ordered Ga0.25Al0.75N (space group Pm, No. 6); the study of doping limits (r²SCAN, against HSE06's band edges); n-type doping limit below the conduction band minimum -0.07 eV; p-type doping limit above the VBM 0.23 eV; lesser of the p-type doping limit above EV and the n-type doping limit below EC -0.07 eV
Ca2MgO3 (calcium magnesium oxide) (space group P-3m1, No. 164); the study of doping limits (r²SCAN, against HSE06's band edges); n-type doping limit below the conduction band minimum 0.56 eV; p-type doping limit above the VBM 0.23 eV
LiCuAl2Te4 (lithium copper aluminum telluride) (space group I-4, No. 82); the study of doping limits (r²SCAN+rVV10, against HSE06's band edges); n-type doping limit below the conduction band minimum 1.44 eV; p-type doping limit above the VBM 0.06 eV
Ti3Sn2O10 (titanium tin oxide) (space group Cmm2, No. 35); the study of doping limits (r²SCAN, against HSE06's band edges); n-type doping limit below the conduction band minimum -0.01 eV; p-type doping limit above the VBM 1.51 eV
Ag2CdSnTe4 (space group I-42m); the study of doping limits (r²SCAN+rVV10, against HSE06's band edges); n-type doping limit below the conduction band minimum 0.12 eV; p-type doping limit above the VBM 0.07 eV
Cu2SiS3 (space group Cmc21, No. 36); the study of doping limits (r²SCAN, against HSE06's band edges); n-type doping limit below the conduction band minimum 1.14 eV; p-type doping limit above the VBM -0.44 eV; higher of the two doping limits, each measured into the gap from its band edge 1.14 eV
ordered Mg0.5Hg0.5Se (space group Pmn21, No. 31); the study of doping limits (r²SCAN+rVV10, against HSE06's band edges); n-type doping limit below the conduction band minimum -0.33 eV
YAlTeO6 (space group P-31c, No. 163); the study of doping limits (r²SCAN, against HSE06's band edges); n-type doping limit below the conduction band minimum 1.25 eV; p-type doping limit above the VBM 1.58 eV